Calculations on Li on Ga's site next to a vacancy of N in wurtzite GaN in P63mc (charge 0, spin 1/2, about Cs symmetry, nucleus: Ga with 4 N at 1.93 to 1.98 Å, 6.21 Å from the atom with the most spin) with DFT-HSE06 (remark: this charge is never the stable one; rough, as it's sensitive to the k-mesh; the isotropic part lacks core polarization) yield an isotropic ⁶⁹Ga hyperfine coupling a of 17.5 MHz and an axial ⁶⁹Ga hyperfine coupling b (A∥ = a + 2b) of 1.19 MHz.
With DFT-HSE06, we obtain for the (Zn_Ga–Hᵢ) defect complex in β-Ga₂O₃ in C2/m, #12 (charge +1, spin 1/2, on the Ga site with 4 O at a mean 1.84 Å, about C1 symmetry, nucleus: Ga with 4 O at 1.82 to 1.87 Å, 3.25 Å from the atom with the most spin) (remark: the isotropic part lacks core polarization) an isotropic ⁶⁹Ga hyperfine coupling a of -23.2 MHz and an axial ⁶⁹Ga hyperfine coupling b (A∥ = a + 2b) of 0.52 MHz.
Calculations on the (Ga_As–Ga_As) defect complex in GaAs (charge -1, spin 1/2, about C1 symmetry, nucleus: Ga with 3 As at 2.45 Å and 1 Ga at 2.55 Å, 2.55 Å from the atom with the most spin) with PBEsol on HSE06 geometries (remark: sensitive to the k-mesh; the isotropic part lacks core polarization) yield an isotropic ⁶⁹Ga hyperfine coupling a of 198 MHz and an axial ⁶⁹Ga hyperfine coupling b (A∥ = a + 2b) of 36.8 MHz.